Computed values

1. Ga2SeS, nanosheet, biaxial strain ε∥ = +1%: DFT-r2SCAN effective mass of electrons 0.46 mₑ
2. Mg3Zn3S5Se (No. 156), -2.25% uniaxial strain parallel to [11-20]: DFT-r2SCAN effective mass of electrons 0.23 mₑ
3. GaAl2B2As5 (No. 44), -2% uniaxial strain parallel to [100]: mBJ effective mass of electrons 0.39 mₑ
4. GeSi7 (No. 160), under biaxial strain of -1% in the (0001) plane: DFT (LDA) effective mass of electrons 0.27 mₑ
5. Zr2Se3S, nanosheet: LDA (VWN) effective mass of electrons 0.34 mₑ
6. CaGe4S5 (No. 139): vdW-DF-C09 effective mass of electrons 0.11 mₑ
7. GeHf2O6 (No. 21), under biaxial strain of -2% in the (100) plane: DFT-PBE effective mass of electrons 0.65 mₑ
8. ZnCd2WN4 (No. 7), biaxially strained by +1.5% in the (001) plane, cell otherwise fixed: DFT-PBEsol effective mass of electrons 0.75 mₑ
9. Li2GeTeO6 (No. 146): revTPSS effective mass of electrons 0.51 mₑ
10. MgZn2O3 (R3), +1.6% biaxial strain in the (0001) plane: DFT-PBEsol effective mass of electrons 0.22 mₑ
11. Li6AsO5Cl (No. 216): DFT-PBE effective mass of electrons 0.57 mₑ
12. InGa5P3As3 (No. 8), under biaxial strain of -1.5% in the (001) plane: DFT-r2SCAN effective mass of electrons 0.13 mₑ